Calculations on a carbon–hydrogen defect pair (C_Si–H_i) in beta-Si3N4 (space group P63/m) (charge +1, C1 symmetry, local vibrational mode: the 2nd highest of 5, mainly a stretch of N-C) with DFT (r2SCAN) yield an isotope shift of the harmonic wavenumber (D in place of the defect's H) of -4.3 cm-1, a harmonic H/D wavenumber ratio (D in place of the defect's H) of 1.003, an isotope shift of the harmonic wavenumber (¹³C in place of ¹²C at the defect's C) of -28.5 cm-1 and an isotope shift of the harmonic wavenumber (¹⁵N in place of ¹⁴N at an N 1.37 Å from the defect's C) of -9.1 cm-1. Calculations on an O atom (bonded to 2 In, 1 Ga and 1 Zn at 1.94 to 2.20 Å) in a-InGaZnO4 (defect-free, melt-quenched sample 5) with HSE06 on r²SCAN geometries (remark: such values missed their lab check; a learned potential made the glass) yield a quadrupole coupling C_Q of ¹⁷O of -2.17 MHz. With PBE0-D3(BJ)/SMD//B3LYP-D4, we obtain for the aqueous cleavage of the Si-O bond of Si(CH(CH3)2)(OH)2-OSiH3 (a cluster model of a low-k film or a silane's monolayer) by F⁻ (3 additional explicit H₂O, etchant at 1 mol L⁻¹, associative reaction path) (remark: this method missed its lab check) a Gibbs energy barrier at 25 °C (largest rise from the reactants or any minimum reached first) of 76.1 kJ/mol and a log10 of the Eyring rate per bond in s⁻¹ (25 °C, 1 mol/L of etchant) of -0.5. With DFT-PBEsol, we obtain for the band of the Ru-O stretch of O bonded to Mo and Ru (mixed with the skeletal bend at Mo bonded to Cl, two O and three Ru; Mo-Cl stretch of Cl bonded to Mo; the higher in wavenumber of 2 such; one mode per cell) at the reacting site after the step MoO2Cl2 → MoO2Cl* + Cl* on bare Ru(0001) (1.0 nm² cell) (remark: such values missed their lab check in r2SCAN+rVV10; the product may have lower forms) a harmonic wavenumber of 439 cm-1. With DFT (r2SCAN), we obtain for wurtzite GaN with Y on 16.7% of the cation sites ((0001) film at +3% biaxial strain, one quasi-random Ga40Y8N48 cell, lowest unconstrained path found for polarization reversal in 48 formula units) (remark: not checked against measurements) a switching barrier of 72.5 meV per formula unit. Calculations on Al-terminated Cmmm Al2Ti(001) with a flat, clean surface (primitive surface cell, with the a axis shorter than b) with DFT (r2SCAN) (remark: not checked against measurements) yield a fraction of electrons reflected into another band of 0.07. Calculations on interstitial nitrogen in alpha-Ge (best-case growth conditions for incorporation, μ_N = -1.03 eV with the elemental standard state as zero) with r²SCAN with HSE06 band edges (remark: an unsure finite-size correction; a lower state may be missing; not checked against measurements) yield a formation energy with Fermi level at valence band top (charge -1) of 4.08 eV and a formation energy with Fermi level in mid gap of 3.70 eV. Calculations on an O atom (bonded to 4 In; 2.54 Å from the defect) at an O vacancy holding two H (charge 0; as two H on metals; the missing O was bonded to 4 In; nearest metals In at 2.1 Å, In at 2.1 Å, In at 2.3 Å, In at 2.5 Å and In at 3.5 Å) in amorphous In-Zn oxide (In:Zn = 1:1) with LAK on r²SCAN geometries (remark: such values missed their lab check; a learned potential made the glass; includes a lasting rearrangement of the glass; the sign means little, as η is near 1) yield a quadrupole coupling C_Q of ¹⁷O of 2.05 MHz. Calculations on interstitially incorporated Zn in amorphous TaC (optimized from starting points in the largest free-volume pockets, avg. over sites) with DFT (r2SCAN) (remark: a learned potential made the glass) yield a Bader charge of Zn (at rest) of 0.41 e, a Bader volume of Zn (at rest) of 11.9 Å³, a magnetic moment of Zn (at rest) of 0.0 μB and a distance from Zn to its nearest atom (at rest) of 2.07 Å. Calculations on IrAl (CsCl prototype), Σ3 (112)[1-10] symmetric tilt grain boundary, Cu on Al site (0.88 nm² per solute atom) with RPBE (remark: not checked against measurements) yield a Rice-Wang change in the work of separation per solute atom (negative if embrittling) (solute at its most stable site on either fracture surface) of 0.76 eV. Calculations on the gas-phase dissociation SiH(OMe)2 → SiH(OMe) + OCH3 with CCSD(T)//ωB97X-D3(BJ) (remark: not checked against measurements) yield a bond dissociation energy at 0 K of 3.33 eV. With ωB97M-V/SMD//B3LYP-D4 with no outer waters, we obtain for [Cu(C2H3O2)(OH)(H2O)3] in water (square pyramidal, doublet, ligand bound by 1 carboxyl O; ligand, in any protonation state: acetate) a HOMO energy of -9.985 eV, a LUMO energy (may be a diffuse state) of -0.182 eV, a continuum solvation energy of -120.5 kJ/mol and a dipole moment of 5.92 D.